## InGaZnO4 in the amorphous state, In atom (bonded to 6 O; 3.93 Å from the defect) at an O vacancy holding one H (charge +1; as H on metal; the missing O was bonded to 3 In and 1 Zn; nearest metals Zn at 1.9 Å, In at 2.0 Å, In at 2.4 Å, In at 2.4 Å and Ga at 3.5 Å)
LAK on r²SCAN geometries results
remark: such values missed their lab check, which had only other elements; a learned potential made the glass
quadrupole coupling C_Q of ¹¹⁵In: -376 MHz